Calculated properties

* Ni5Ge3 (C2/c, monoclinic): DFT (r2SCAN) E_f -0.27 eV/atom
* (110) C4H6AgN3 surface (I-42d, tetragonal), H-terminated, with H, a half layer of C, H, N, C, H, CN, a half layer of C, NH, AgH and H beneath, from the bulk band edges: hybrid DFT (HSE06) ionization potential (IP) 6.45 eV